Compound, Symmetry, Method, Remark, Result
SnCd5S2Te4, Cm, r2SCAN, -, calculated density 6.609 g/cm^3; avg. NN distance r_NN 2.807 Å; b-axis length 4.229 Å; lattice constant c 8.470 Å; lattice angle β of the conventional cell 103.6 deg; average distance from the Cd site to its 6 nearest neighbors 2.975 Å
TiIrRhAl, I-4m2, PET-OMat-S (machine-learned potential), without LO-TO splitting, ω_max(Γ) 322 cm^-1